GGA-PBEsol predicts that randomly distributed substitutional V on Al sites in NiAl (space group Pm-3m, No. 221) (defect site fraction 2.8/100 overall, 6% on Al sites, spin-polarized with FM initial guess) has a typical V–V NN distance of 4.49 angstrom, a typical separation of V from its nearest Al neighbour of 2.86 angstrom, a typical separation of V from its nearest Ni neighbour of 2.44 angstrom, a typical Al–Al NN distance of 2.85 angstrom, a typical separation of Al from its nearest Ni neighbour of 2.47 angstrom and a typical Ni–Ni NN distance of 2.85 angstrom.